Simulation summary

1. SrMg$_{2}$Sn$_{4}$ [No. 2]: hybrid DFT (HSE06) near-Fermi-level density of states (DOS, window half-width ≈ 0.4 eV) 0.327 states/eV per atom
2. RaO [P63/mmc], (11-20) surface, 15.5 Å film: DFT (r2SCAN) conduction band minimum below the vacuum level 0.74 eV